Task: estimate the PBE result for rhombohedral Au₅CuSn₆ intermetallic in R3̄, No. 148.
Answer: density of states within about 0.4 eV of the Fermi level 0.351 states/eV per atom